{"compound": "Cu3Fe4DyO12", "space_group": "Im-3, #204", "system": "neutral vacant iron site (Va_Fe), 40-atom cell", "method": "DFT (PBEsol)", "density of states within about 0.4 eV of the Fermi level [states/eV per atom]": 0.720, "spin polarisation near the Fermi level [%]": -57.62, "net spin moment of the cell [μB]": 21.37, "largest spin moment on one atom [μB]": 4.921}